Calculated properties

AbbA-BccB-CaaC-BccB-stacked 4-layer InSe, stacking order: bottom → top, anions: uppercase; rev-vdW-DF2 (remark: not checked against measurements; sensitive to the choice of valence shells); interlayer binding energy per interface 15.87 meV/Å^2
6-layer stack of BN in Ab Ca Ab Ca Ab Bc stacking, stacking order: bottom → top, anions: uppercase; DFT (LDA) (remark: not checked against measurements; the LDA lacks long-range dispersion); interlayer binding energy per interface 10.30 meV/Å^2
HfSSe/HfS$_{2}$ heterobilayer (HfSSe on top, ordered S-Hf-Se from the bottom) under interlayer sliding from AbC AbC to AbC BcA stacking, stacking sequence read from the bottom up, capital letters denote anions, lattice-matched by strain; r2SCAN+rVV10 (remark: not checked against measurements); binding energy between the layers in AbC AbC stacking 17.12 meV/Å^2; barrier for layer sliding away from the AbC AbC registry 24.48 meV per unit cell; sliding barrier per area out of AbC AbC stacking 2.115 meV/Å^2; interlayer slip barrier from AbC BcA stacking 4.51 meV per unit cell; theoretical interlayer shear strength, sliding out of AbC AbC stacking 416 MPa
a 5-layer stack of MoS2 in AbA CaC AbA BcB CaC stacking, sites lettered from the bottom, anions in capitals; optB86b-vdW (remark: not checked against measurements; this method probably binds layers somewhat too strongly); interlayer binding energy per interface 25.23 meV/Å^2
5-layer stack of H-MoTe2 in AbA BcB CaC BcB AbA stacking, stacking order: bottom → top, anions: uppercase; rev-vdW-DF2 (remark: not checked against measurements; sensitive to the choice of valence shells); interlayer binding energy per interface 22.84 meV/Å^2